Relaxed structures from a DFT study of a regular Hf atom (as a self-trapping site) near the interface of amorphous HfO2 on amorphous InGaZn4O7

They can include metastable forms and reference structures, such as a clean host or a free molecule. Learned potentials proposed many of the starting structures, and made any amorphous part.

A periodic cell (Ga11Hf40In11O157Zn44, charge -1, net moment 1 μB), relaxed in r2SCAN:
263
Lattice="11 0 0 0 11 0 0 0 26.5684" pbc="T T T"
O 4.388 8.605 0.128
O 10.941 7.103 0.545
O 2.951 6.461 0.658
In 1.464 2.504 0.855
O 6.766 8.963 0.917
O 9.714 9.484 0.863
Zn 7.338 7.103 1.118
Zn 0.144 10.78 1.061
O 6.174 5.543 1.308
Zn 5.894 1.789 1.44
O 1.875 9.964 1.409
O 1.278 4.47 1.475
Zn 2.871 8.358 1.462
O 5.168 10.973 1.511
In 7.99 10.5 1.592
O 10.85 1.564 2.021
Zn 4.428 6.002 1.977
Zn 3.322 0.053 2.147
Zn 10.164 7.916 2.18
O 7.793 1.441 2.297
O 2.622 1.848 2.479
Zn 5.537 9.136 2.523
O 5.381 3.249 2.564
O 8.895 4.125 2.667
Zn 6.917 4.36 2.699
Ga 9.291 2.36 2.776
O 8.419 7.255 2.776
O 4.236 7.792 2.87
Zn 1.462 5.175 3.221
O 3.446 5.413 3.604
O 0.11 6.518 3.635
O 7.048 9.958 3.577
Zn 0.978 1.84 3.721
In 3.732 3.211 3.75
O 10.262 9.181 3.895
O 3.997 10.57 3.993
In 9.039 5.713 4.12
Zn 5.792 0.246 4.38
O 1.707 3.528 4.434
O 9.956 1.88 4.511
O 2.191 8.358 4.55
Zn 8.216 8.71 4.477
O 7.086 4.885 4.616
Ga 3.609 7.03 4.618
Zn 10.148 10.942 4.722
Ga 0.405 7.962 4.758
O 5.036 2.061 5.027
O 1.273 0.296 5.086
Ga 2.745 10.03 5.163
Zn 6.378 3.363 5.484
O 8.28 7.202 5.667
O 5.061 7.386 5.694
Zn 1.056 4.698 5.915
O 10.058 4.97 5.857
Zn 9.571 3.075 6.107
Zn 6.531 6.145 6.098
O 8.896 10.373 6.095
O 2.402 6.105 6.241
O 6.013 10.846 6.378
Ga 1.19 1.358 6.636
O 0.105 7.941 6.568
O 7.779 2.418 6.727
Zn 5.374 8.984 6.733
Zn 4.686 1.312 6.77
Ga 7.699 0.5 6.927
O 0.471 3.006 6.924
O 5.357 4.506 6.877
O 3.298 9.485 6.878
In 9.475 6.58 7.325
O 2.86 1.128 7.393
Zn 10.216 9.57 7.368
Zn 3.714 5.299 7.477
Zn 2.004 7.678 7.539
O 0.09 0.32 7.7
O 7.643 5.531 7.962
O 6.358 8.346 8.338
In 6.604 3.65 8.412
O 5.235 2.022 8.509
Ga 2.677 10.469 8.462
O 7.712 0.275 8.745
Zn 0.65 3.894 8.715
O 10.702 5.583 8.736
O 3.489 6.909 8.836
O 9.42 8.399 8.753
O 1.462 9.106 8.832
O 2.613 4.155 8.879
Zn 3.327 2.369 9.208
Ga 0.244 0.94 9.438
Zn 4.643 8.364 9.428
Zn 5.765 0.539 9.611
In 6.74 6.46 9.597
O 4.206 10.259 9.594
O 2.049 0.79 9.829
O 10.677 2.612 9.816
In 7.72 9.347 9.792
O 5.346 4.903 10.037
In 10.958 8.952 10.312
Zn 8.281 1.366 10.421
O 7.376 3.128 10.418
In 3.291 5.521 10.443
O 10.116 10.894 10.394
Ga 10.29 5.926 10.469
O 6.053 8.006 10.849
O 8.436 6.134 10.884
O 4.069 2.113 11.052
O 0.549 7.119 11.088
O 6.919 10.995 11.099
Zn 5.576 3.366 11.359
In 3.339 -0.001 11.525
O 8.946 8.876 11.505
Zn 8.417 4.28 11.639
O 10.416 4.564 11.734
Zn 10.768 2.638 11.772
O 1.597 9.808 11.934
O 2.279 4.612 12.082
O 3.718 6.889 12.119
Zn 2.076 7.964 12.175
Zn 9.41 10.637 12.246
O 9.086 1.61 12.304
Zn 2.735 2.687 12.392
Zn 8.304 7.392 12.543
Ga 5.178 7.958 12.552
O 4.715 9.746 12.595
Zn 6.384 10.79 12.941
O 1.016 1.836 12.979
Zn 0.577 5.461 13.065
O 5.146 4.019 13.174
O 6.546 7.043 13.423
O 3.712 0.946 13.471
O 8.184 4.119 13.573
Zn 3.493 5.146 13.603
Zn 1.052 10.875 13.685
O 6.542 1.622 13.795
O 1.39 7.136 13.785
Ga 8.271 2.285 13.867
O 9.544 6.68 13.89
O 10.209 9.988 13.884
Zn 6.481 5.101 13.973
Zn 10.746 8.138 14.326
O 7.157 9.6 14.295
O 2.95 3.223 14.394
O 10.937 4.286 14.643
Zn 4.08 10.271 14.603
Hf 4.802 2.247 14.675
O 4.514 8.225 14.751
O 2.182 9.741 14.894
Hf 1.136 2.705 14.984
O 9.313 1.541 15.192
Hf 9.277 5.267 15.338
O 3.108 5.768 15.436
Hf 2.579 7.726 15.426
Hf 8.741 10.338 15.373
Hf 6.503 7.855 15.531
O 0.976 0.872 15.611
O 7.258 5.903 15.615
O 4.763 0.702 16.029
O 5.101 3.775 16.045
O 8.465 8.357 16.118
O 8.195 3.77 16.241
O 0.641 7.959 16.163
O 7.531 0.472 16.548
O 10.24 10.012 16.632
O 1.839 3.32 16.815
Hf 1.303 10.284 16.866
O 5.373 6.569 17.024
O 5.876 9.106 17.024
Hf 3.39 4.641 17.115
O 9.812 6.032 17.124
Hf 8.729 2.074 17.229
O 2.892 8.777 17.203
Hf 6.598 4.72 17.378
Hf 10.089 8.039 17.465
Hf 5.84 0.075 17.669
O 1.943 0.696 18.091
O 10.251 3.519 18.066
Hf 4.463 7.926 18.197
O 10.151 1.037 18.303
O 7.237 2.862 18.337
O 2.968 6.225 18.321
Hf 0.908 2.305 18.518
O 4.883 4.27 18.507
O 7.681 5.813 18.746
O 0.32 9.392 18.653
O 8.741 8.662 18.921
O 7.491 0.286 19.013
O 4.723 9.881 18.976
O 5.08 1.489 19.213
O 2.309 3.793 19.232
Hf 9.565 5.11 19.185
O 0.276 6.835 19.321
Hf 9.356 10.602 19.57
O 5.626 7.415 19.836
Hf 4.182 3.225 20.091
Hf 1.836 5.667 20.088
Hf 7.203 1.984 20.323
Hf 7.653 7.682 20.3
O 8.646 3.632 20.38
Hf 1.062 8.766 20.378
O 0.628 1.988 20.521
O 2.747 7.566 20.618
O 2.386 10.305 20.573
Hf 4.347 10.966 20.566
O 10.942 4.664 20.736
O 8.98 1.116 20.851
O 8.974 6.397 20.941
O 5.89 3.41 21.113
O 10.872 10.338 21.06
O 3.327 1.663 21.198
O 3.57 4.999 21.195
O 8.343 9.509 21.288
O 6.156 0.511 21.433
Hf 10.011 2.736 21.569
Hf 4.681 7.366 21.673
Hf 1.576 0.708 21.854
O 4.7 9.435 21.898
O 10.949 7.981 22.062
O 6.7 7.977 22.163
O 1.398 5.932 22.313
Hf 10.212 5.889 22.477
O 5.739 5.872 22.639
O 7.846 2.528 22.667
Hf 6.585 10.031 22.721
O 10.83 1.147 22.948
Hf 9.877 9.86 22.852
O 1.728 3.244 22.959
Hf 6.537 4.059 22.979
O 1.637 9.716 23.022
Hf 2.948 4.67 23.144
O 10.294 3.936 23.202
O 8.269 5.478 23.443
O 3.562 7.273 23.367
Hf 1.532 7.704 23.465
O 4.618 3.472 23.632
O 8.277 10.882 23.557
O 2.344 0.985 23.801
O 8.827 8.259 23.781
Hf 7.099 7.068 24.099
O 5.723 0.585 24.228
Hf 0.537 2.455 24.494
O 10.947 6.712 24.47
O 6.055 8.883 24.505
Hf 7.749 1.497 24.661
O 10.771 9.666 24.74
Hf 4.057 1.875 24.856
Zn 9.135 4.132 24.9
O 2.448 5.662 24.859
O 7.179 3.57 24.976
Hf 1.836 10.417 25.032
O 9.538 2.088 25.106
O 5.588 6.098 25.248
O 2.132 8.39 25.291
Hf 3.901 7.146 25.48
O 2.396 2.903 25.595
Hf 9.84 8.091 25.647
O 10.98 4.099 25.735
O 3.665 0.017 25.762
O 8.176 6.996 25.911
O 0.803 0.877 26.051
Hf 5.56 10.172 26.071
O 7.296 0.365 26.31
Zn 5.907 4.389 26.276
O 5.116 2.585 26.372
Hf 1.087 5.633 26.411

A periodic cell (Ga11Hf40In11O157Zn44, charge -1, net moment 1 μB), relaxed in HSE06:
263
Lattice="11 0 0 0 11 0 0 0 26.5684" pbc="T T T"
O 4.389 8.607 0.112
O 10.94 7.103 0.535
O 2.947 6.468 0.644
In 1.474 2.504 0.851
O 6.766 8.96 0.909
O 9.713 9.487 0.866
Zn 7.341 7.095 1.106
Zn 0.153 10.783 1.055
O 6.166 5.54 1.306
Zn 5.902 1.783 1.422
Zn 2.871 8.364 1.44
O 1.875 9.968 1.437
O 1.283 4.467 1.455
O 5.16 10.97 1.498
In 7.985 10.494 1.57
O 10.867 1.576 2.012
Zn 4.422 6.022 1.971
Zn 3.321 0.064 2.161
Zn 10.17 7.907 2.179
O 7.822 1.425 2.267
O 2.627 1.864 2.471
Zn 5.535 9.147 2.509
O 5.393 3.227 2.568
O 8.893 4.115 2.676
Zn 6.912 4.362 2.7
Ga 9.301 2.354 2.761
O 8.428 7.234 2.773
O 4.228 7.805 2.865
Zn 1.473 5.17 3.202
O 3.456 5.417 3.602
O 0.115 6.509 3.642
O 7.051 9.954 3.565
Zn 0.985 1.848 3.722
In 3.743 3.212 3.739
O 10.265 9.169 3.904
O 3.991 10.573 4.006
In 9.043 5.696 4.121
Zn 5.787 0.231 4.398
O 1.726 3.535 4.422
Zn 8.219 8.672 4.426
O 9.963 1.877 4.493
O 7.09 4.878 4.614
Ga 3.616 7.037 4.609
O 2.191 8.352 4.574
Zn 10.145 10.938 4.725
Ga 0.404 7.949 4.766
O 5.026 2.078 5.033
O 1.28 0.302 5.093
Ga 2.741 10.027 5.171
Zn 6.379 3.367 5.506
O 8.289 7.188 5.661
O 5.064 7.396 5.681
Zn 1.061 4.686 5.909
O 10.058 4.962 5.852
Zn 9.58 3.063 6.098
Zn 6.53 6.146 6.085
O 8.904 10.405 6.109
O 2.404 6.093 6.253
O 6.017 10.854 6.384
O 0.095 7.93 6.57
Ga 1.197 1.345 6.651
O 7.784 2.419 6.736
Zn 5.37 8.983 6.747
Zn 4.685 1.323 6.774
Ga 7.697 0.509 6.939
O 0.478 2.993 6.923
O 5.371 4.518 6.897
O 3.298 9.492 6.884
In 9.473 6.565 7.319
O 2.863 1.119 7.402
Zn 10.198 9.564 7.36
Zn 3.713 5.298 7.496
Zn 2.004 7.667 7.546
O 0.12 0.297 7.716
O 7.651 5.531 7.986
In 6.605 3.659 8.425
O 6.351 8.345 8.357
O 5.245 2.031 8.514
Ga 2.677 10.461 8.474
Zn 0.649 3.891 8.719
O 10.691 5.579 8.741
O 9.407 8.396 8.749
O 7.71 0.265 8.752
O 1.474 9.092 8.848
O 2.616 4.152 8.905
O 3.49 6.899 8.857
Zn 3.333 2.362 9.218
Ga 0.261 0.925 9.448
Zn 4.641 8.357 9.452
Zn 5.761 0.527 9.6
In 6.746 6.459 9.606
O 4.203 10.254 9.606
O 2.061 0.78 9.835
O 10.699 2.594 9.821
In 7.713 9.344 9.795
O 5.353 4.91 10.05
In 10.937 8.939 10.279
Zn 8.263 1.366 10.432
O 7.372 3.132 10.422
O 10.139 10.878 10.4
In 3.308 5.516 10.456
Ga 10.281 5.928 10.469
O 8.434 6.129 10.889
O 6.062 7.994 10.855
O 4.068 2.104 11.064
O 0.516 7.137 11.091
O 6.918 10.989 11.096
Zn 5.569 3.362 11.365
O 8.934 8.874 11.492
In 3.346 10.996 11.536
Zn 8.425 4.279 11.641
O 10.422 4.565 11.727
Zn 10.765 2.634 11.774
O 1.618 9.828 11.958
O 2.295 4.623 12.093
O 3.711 6.914 12.096
Zn 2.057 7.971 12.17
Zn 9.422 10.624 12.239
O 9.085 1.607 12.304
Zn 2.741 2.693 12.404
Zn 8.302 7.392 12.544
Ga 5.174 7.959 12.547
O 4.717 9.744 12.602
Zn 6.376 10.796 12.94
O 1.02 1.852 12.988
Zn 0.568 5.464 13.073
O 5.148 4.022 13.186
O 6.536 7.051 13.431
O 3.727 0.947 13.476
O 8.185 4.117 13.576
Zn 3.49 5.134 13.624
Zn 1.053 10.876 13.693
O 6.543 1.626 13.797
O 1.389 7.144 13.788
Ga 8.268 2.284 13.861
O 9.54 6.679 13.899
O 10.2 9.991 13.888
Zn 6.492 5.105 13.976
Zn 10.741 8.139 14.334
O 7.159 9.61 14.302
O 2.954 3.216 14.41
Zn 4.075 10.273 14.616
Hf 4.806 2.249 14.682
O 10.932 4.288 14.653
O 4.506 8.226 14.765
O 2.179 9.748 14.919
Hf 1.134 2.707 14.987
O 9.292 1.546 15.195
Hf 9.275 5.272 15.352
Hf 2.571 7.731 15.431
Hf 8.737 10.346 15.379
O 3.097 5.773 15.451
Hf 6.5 7.864 15.529
O 0.963 0.879 15.613
O 7.26 5.912 15.62
O 4.772 0.71 16.034
O 5.097 3.782 16.052
O 8.466 8.365 16.117
O 0.635 7.967 16.167
O 8.189 3.783 16.252
O 7.535 0.474 16.564
O 10.236 10.017 16.632
O 1.828 3.324 16.816
Hf 1.295 10.287 16.869
O 5.38 6.573 17.027
O 5.874 9.11 17.023
Hf 3.383 4.638 17.123
O 9.812 6.042 17.139
Hf 8.725 2.084 17.231
O 2.887 8.77 17.212
Hf 6.588 4.725 17.379
Hf 10.081 8.052 17.463
Hf 5.843 0.079 17.674
O 1.932 0.704 18.087
O 10.245 3.519 18.06
Hf 4.47 7.933 18.19
O 10.139 1.045 18.307
O 7.233 2.86 18.337
O 2.975 6.224 18.328
Hf 0.901 2.309 18.515
O 4.877 4.265 18.506
O 0.306 9.402 18.652
O 7.673 5.814 18.754
O 8.738 8.664 18.923
O 7.484 0.284 19.022
O 4.724 9.883 18.972
O 5.08 1.485 19.217
O 2.312 3.794 19.22
Hf 9.546 5.099 19.192
O 0.307 6.866 19.348
Hf 9.352 10.604 19.571
O 5.626 7.426 19.838
Hf 4.177 3.222 20.089
Hf 1.845 5.673 20.085
Hf 7.197 1.978 20.324
Hf 7.653 7.68 20.296
O 8.645 3.625 20.376
Hf 1.056 8.757 20.37
O 0.624 1.99 20.519
O 2.747 7.564 20.632
O 2.387 10.299 20.572
Hf 4.344 10.963 20.562
O 10.938 4.668 20.723
O 8.975 1.115 20.851
O 8.981 6.397 20.929
O 5.886 3.406 21.108
O 10.869 10.331 21.056
O 3.321 1.656 21.186
O 3.561 4.984 21.192
O 8.345 9.506 21.287
O 6.148 0.508 21.431
Hf 10.008 2.727 21.566
Hf 4.683 7.379 21.673
Hf 1.571 0.701 21.842
O 4.704 9.437 21.898
O 10.949 7.981 22.063
O 6.702 7.978 22.157
O 1.394 5.932 22.31
Hf 10.218 5.885 22.46
O 5.737 5.878 22.635
O 7.836 2.526 22.66
Hf 6.587 10.031 22.718
Hf 9.875 9.853 22.847
O 10.834 1.152 22.94
O 1.73 3.254 22.974
Hf 6.533 4.063 22.968
O 1.628 9.718 23.013
Hf 2.948 4.678 23.14
O 10.29 3.937 23.185
O 8.267 5.484 23.428
O 3.555 7.26 23.36
Hf 1.528 7.705 23.457
O 4.614 3.48 23.628
O 8.277 10.88 23.553
O 2.346 0.986 23.785
O 8.825 8.265 23.783
Hf 7.102 7.07 24.094
O 5.727 0.587 24.223
Hf 0.537 2.456 24.491
O 10.95 6.717 24.463
O 6.057 8.885 24.494
Hf 7.746 1.498 24.648
O 10.776 9.659 24.733
Hf 4.054 1.876 24.847
Zn 9.134 4.129 24.882
O 2.448 5.666 24.857
O 7.176 3.571 24.958
Hf 1.837 10.422 25.009
O 9.533 2.094 25.093
O 5.588 6.109 25.242
O 2.141 8.399 25.272
Hf 3.897 7.148 25.469
O 2.396 2.891 25.598
Hf 9.843 8.091 25.64
O 3.666 0.015 25.738
O 10.983 4.101 25.72
O 8.183 6.993 25.901
O 0.808 0.876 26.04
Hf 5.559 10.173 26.062
O 7.291 0.364 26.298
Zn 5.904 4.393 26.261
O 5.117 2.586 26.357
Hf 1.084 5.632 26.398
